DFT results

compound, system, method, remark, result
amorphous SiO2 with 4.1 OH per nm², "C atom (in C4H10OSi; bonded to 3 H and O) of the adsorbed product of the step O-H* + O-Si(nPr)(OMe)2* → (O)2Si(nPr)(OMe)* + MeOH (earlier: Si(nPr)(OMe)3 binds at O-H and loses OMe as MeOH), coverage 0.69 per nm²", r2SCAN ΔSCF on r2SCAN+rVV10 geometries, "not checked against measurements; one small patch, and a learned potential made the glass; the surface is metastable, as it has a lower form; the product may have lower forms", "core-level C 1s binding-energy shift (relative to C bonded to 3 H and O in gaseous Si(nPr)(OMe)3, a mean over 3 such atoms) 0.32 eV; initial-state part of the C 1s shift (relative to C bonded to 3 H and O in gaseous Si(nPr)(OMe)3, a mean over 3 such atoms) 0.93 eV; final-state (screening) part of the C 1s shift (relative to C bonded to 3 H and O in gaseous Si(nPr)(OMe)3, a mean over 3 such atoms) -0.61 eV"
clean Ge(100)-p(2×2) surface with asymmetric dimers, "C atom (bonded to 3 H and Al; one of 2 alike) of intact adsorbed AlMe2(OiPr), surface concentration Γ = 0.78 nm⁻²", r2SCAN ΔSCF on r2SCAN+rVV10 geometries, not checked against measurements, core-level C 1s binding-energy shift (relative to C bonded to 3 H and Al in gaseous AlMe2(OiPr)) -1.60 eV; initial-state part of the C 1s shift (relative to C bonded to 3 H and Al in gaseous AlMe2(OiPr)) 0.04 eV; final-state (screening) part of the C 1s shift (relative to C bonded to 3 H and Al in gaseous AlMe2(OiPr)) -1.64 eV
"silicon (100) surface (2×1) whose dimers each carry one hydrogen atom and one OH group, with all the groups on the same side of the row", "C atom (in C12H31MoN4; bonded to 3 H and N; C-N 1.47 Å; one of 2 alike) of reacted Mo(NtBu)2(NMe2)2 (turned into C12H31MoN4 (with H from the slab, on O)), surface concentration Γ = 0.42 nm⁻²", r2SCAN ΔSCF on r2SCAN+rVV10 geometries, "not checked against measurements; the surface is metastable, as it has a lower form; other products may be lower", core-level C 1s binding-energy shift (relative to C bonded to 3 H and N in gaseous Mo(NtBu)2(NMe2)2) -0.82 eV; initial-state part of the C 1s shift (relative to C bonded to 3 H and N in gaseous Mo(NtBu)2(NMe2)2) 0.54 eV; final-state (screening) part of the C 1s shift (relative to C bonded to 3 H and N in gaseous Mo(NtBu)2(NMe2)2) -1.36 eV
"hydroxylated α-Al2O3(0001), with 15.3 bridging OH per nm²", "C atom (in C4H10AlO4; bonded to 3 H and C; one of 2 alike) of the adsorbed product of the step O-AlMe(OiPr)* + O3 → O-AlMe(OCMe2-OOOH)* (earlier: AlMe2(OiPr) monomer binds at O-H and loses Me as CH4), coverage 0.73 per nm²", HSE06 ΔSCF on r2SCAN+rVV10 geometries, not checked against measurements; the product may have lower forms, core-level C 1s binding-energy shift (relative to C bonded to 3 H and C in gaseous AlMe2(OiPr)) -1.27 eV